Calculated properties

| Compound | Functional | Remark | Activation barrier from the adsorbed reactant [eV] |
|---|---|---|---|
| loss of one H atom from adsorbed SiHN(CH₃)₂ to the Mo(110) surface, leaving SiN(CH₃)₂* and H* | RPBE//rev-vdW-DF2 | - | 0.02 |
| loss of one N atom from adsorbed CH₂N to the Ru(10-11) surface, leaving CH₂* and N* | optB88-vdW//rev-vdW-DF2 | the same calculation in rev-vdW-DF2 missed its lab check | 1.25 |
| loss of one H atom from adsorbed CH₂CH₂CCCHCHC to the Ir(211) surface, leaving CHCH₂CCCHCHC* and H* | rev-vdW-DF2 | this method missed its lab check | 0.36 |
| O atom transfer from adsorbed MoOBr₄ to the Si-terminated (112) surface of tetragonal MoSi₂, leaving MoBr₄* | r2SCAN+rVV10//rev-vdW-DF2 | the same calculation in rev-vdW-DF2 missed its lab check; the surface itself rearranges; a lower path, on which other bonds change too, may exist; only an estimate, as no saddle converged | 0.31 |
| CHCCHCHC* → CCHCHC* + CH* on Rh(111) | r2SCAN+rVV10//rev-vdW-DF2 | the same calculation in rev-vdW-DF2 missed its lab check; the slab's lower magnetic state isn't used | 0.80 |